Simulation summary

| formula | symmetry | method | remark | energy of formation [eV per atom] |
|---|---|---|---|---|
| AlB3N3As | Pmm2, no. 25 | DFT-LDA | doubtful: it includes the strain energy of another functional's geometry | -0.36 |
| Ti3MoCo8 | R3m | SevenNet-l3i5 (machine-learned potential) | - | -0.29 |